r²SCAN, from the Fermi surface gives half-Heusler MgPdSb (F-43m) a mean intraband plasma frequency of 6.33 eV.
r²SCAN, from the Fermi surface predicts that Bi2Te3-type indium(III) telluride (R-3m, rhombohedral) has a mean intraband plasma frequency of 2.81 eV.
r²SCAN, from the Fermi surface gives orthorhombic Sc$_{2}$Ga$_{3}$ (Fdd2, orthorhombic) a mean intraband plasma frequency of 3.13 eV.
r²SCAN, from the Fermi surface gives Hf2S3 (C2/m) a mean intraband plasma frequency of 4.20 eV.
r²SCAN, from the Fermi surface gives tetragonal Li$_{2}$Ca$_{2}$Ta$_{3}$O$_{10}$ (I4/mmm, tetragonal) a mean intraband plasma frequency of 2.53 eV.
r²SCAN, from the Fermi surface gives CaGaGe (P63/mmc) a mean intraband plasma frequency of 2.28 eV.
r²SCAN, from the Fermi surface gives cubic V$_{3}$Ni (Pm-3n, cubic) a mean intraband plasma frequency of 2.52 eV.
r²SCAN, from the Fermi surface predicts that hexagonal Hf$_{6}$PtSb$_{2}$ (P-62m, hexagonal) has a mean intraband plasma frequency of 3.46 eV.